Computed values

NbTaN2 (space group #25), neutral niobium-on-tantalum antisite defect (site 2 of 2), supercell size: 24 atoms, reference: pure elements by PBEsol -> defect formation energy 0.0 eV
HfTaNb2N4 (space group P3m1), neutral Ta-on-Nb antisite (site 1 of 2), 32-atom cell, from the pure elements by AM05 (remark: doubtful: it includes the strain energy of another functional's geometry) -> defect formation energy 0.1 eV
Cr4TaHfN6 (space group #156), neutral chromium-on-tantalum antisite defect, supercell size: 48 atoms, reference: pure elements by PBE (remark: not the ground state) -> defect formation energy 1.0 eV
Si6Ge5Sn (space group #1), neutral vacant silicon site (site 3 of 6), supercell size: 24 atoms, reference: pure elements by LDA (remark: doubtful) -> defect formation energy 1.9 eV
InAlSb2 (space group P-4m2), neutral In-on-Al antisite, 32-atom cell, from the pure elements by PBEsol (remark: doubtful) -> defect formation energy 0.1 eV
Al2Co3Ti (space group #51), neutral vacant aluminum site (site 1 of 2), supercell size: 24 atoms, reference: pure elements by MACE-MPA-0 (machine-learned potential) -> defect formation energy 3.2 eV
CdZnS2 (space group P3m1), neutral Zn interstitial, 36-atom cell, from the pure elements by PBEsol -> defect formation energy 2.2 eV
Hf3CN2 (space group #11), neutral native carbon interstitial, supercell size: 24 atoms, reference: pure elements by r²SCAN -> defect formation energy 4.3 eV
Zn2MgO3 (space group #156), neutral magnesium-on-zinc antisite defect (site 3 of 4), supercell size: 36 atoms, reference: pure elements by LDA (remark: doubtful: it includes the strain energy of another functional's geometry) -> defect formation energy -2.5 eV
Si3C2Ge (space group #156), neutral germanium-on-carbon antisite defect (site 2 of 2), supercell size: 24 atoms, reference: pure elements by PBEsol -> defect formation energy 1.2 eV
Zr3TiO8 (space group I-42m), neutral O vacancy (3-fold site), 24-atom cell, from the pure elements by SevenNet-l3i5 (machine-learned potential) -> defect formation energy 5.8 eV
PbSnS2 (space group Amm2), neutral S vacancy (5-fold site), 24-atom cell, from the pure elements by PET-MAD-S 1.6 (machine-learned potential) (remark: doubtful: it includes the strain energy of another functional's geometry) -> defect formation energy 2.5 eV